Computed values

an S vacancy with added N near the interface of amorphous SiO2 on monolayer MoS2, 1.5 Å into the monolayer MoS2 from interface 1 by HISS (remark: one site in one model; not checked against measurements) -> binding energy with respect to atomic N (positive = exothermic binding), q = +1 → +1 5.43 eV, binding energy with respect to atomic N (positive = exothermic binding), q = 0 → 0 5.40 eV, passivation energy relative to a free N atom (positive for binding), E_F at the valence-band edge of monolayer MoS2 5.40 eV, binding energy of N relative to the free atom (positive = bound), Fermi energy at the gap centre of monolayer MoS2 5.67 eV
an O vacancy with added N near the interface of Al2O3 on cation-terminated In0.5Ga0.5As(001), 0.1 Å into the In0.5Ga0.5As from interface 1, the upper cation-terminated (001) face of In0.5Ga0.5As against Al2O3 by DFT-r2SCAN (remark: one site in one model; includes a wider rearrangement of the stack; not checked against measurements) -> binding energy with respect to atomic N (positive = exothermic binding), q = 0 → 0 3.83 eV, binding energy with respect to atomic N (positive = exothermic binding), q = -1 → -1 6.30 eV, binding energy relative to an isolated N atom (positive if bound) with the Fermi level at the valence band maximum of In0.5Ga0.5As 4.11 eV, BE w.r.t. free N atom (positive = bound, midgap E_F in In0.5Ga0.5As) 4.02 eV, binding energy relative to an isolated N atom with the Fermi level at the conduction band minimum of In0.5Ga0.5As (positive = bound) 3.92 eV
an O vacancy with added N near the interface of amorphous SiO2 on amorphous InGaZnO4, 2.2 Å into the amorphous InGaZnO4 from interface 2 by DFT-HSE06 (remark: one site in one model; not checked against measurements) -> binding energy with respect to atomic N (positive = exothermic binding), q = 0 → 0 4.34 eV
V_O–N complex near the a-Al2O3/a-InGa3Zn2O8 interface, 0.7 Å into the amorphous Al2O3 from interface 1 by DFT-HSE06 (remark: one site in one model; a lower state of another sort isn't counted; a lower structure may be missing; includes a wider rearrangement of the stack; not checked against measurements) -> binding energy with respect to atomic N (positive = exothermic binding), q = +2 → +2 1.24 eV
V_O–N complex near the a-Al2O3/bixbyite In2O3(001) interface, 2.4 Å into the bixbyite In2O3 from interface 1 by HISS (remark: one site in one model; includes a wider rearrangement of the stack; not checked against measurements) -> binding energy with respect to atomic N (positive = exothermic binding), q = +2 → +2 1.23 eV
O vacancy with added N near the Al2O3/Al0.25Ga0.75N(0001) interface, 1.1 Å into the amorphous Al2O3 from interface 2, the N face, (000-1), of Al0.25Ga0.75N against Al2O3 by DFT-r2SCAN (remark: one site in one model; a nearby site is lower; a lower state of another sort isn't counted; a lower structure may be missing; not checked against measurements) -> binding energy relative to an isolated N atom (positive if bound) with the Fermi level at the valence band maximum of Al0.25Ga0.75N 4.15 eV
O vacancy with added N near the interface of orthorhombic Hf0.5Zr0.5O2(100) on amorphous Al2O3, 0.7 Å into the amorphous Al2O3 from interface 1 by DFT-r2SCAN (remark: one site in one model; a lower structure may be missing; not checked against measurements) -> binding energy (positive if bound) relative to a free N atom (Fermi level at mid-gap of orthorhombic Hf0.5Zr0.5O2) 3.29 eV
N-decorated V_O near the interface between amorphous SiO2 and the (-201) face of β-Ga2O3, 1.0 Å into the β-Ga2O3 from interface 1 by HISS (remark: one site in one model; not checked against measurements) -> binding energy with respect to atomic N (positive = exothermic binding), q = 0 → 0 6.02 eV, binding energy (positive if bound) relative to a free N atom (Fermi level at mid-gap of β-Ga2O3) 2.78 eV, binding energy (positive if bound) relative to a free N atom (Fermi level at the CBM of β-Ga2O3) 9.00 eV
near-interface V_O–N defect in the m-HfO2(001)/a-SiO2 stack, 1.5 Å into the monoclinic HfO2 from interface 1 by DFT-HSE06 (remark: one site in one model; a lower state of another sort isn't counted; not checked against measurements) -> binding energy with respect to atomic N (positive = exothermic binding), q = +2 → +2 3.16 eV, binding energy (positive if bound) relative to a free N atom (Fermi level at mid-gap of monoclinic HfO2) 5.42 eV
an O vacancy with added N near the interface of Al2O3 on Ge(001), 0.4 Å into the amorphous Al2O3 from interface 1, the upper (001) face of Ge against Al2O3 by DFT-HSE06 (remark: one site in one model; includes a wider rearrangement of the stack; the carrier is trapped on other atoms nearby; its rebonding leaves an atom further out short of a bond; not checked against measurements) -> binding energy with respect to atomic N (positive = exothermic binding), q = -1 → -1 5.88 eV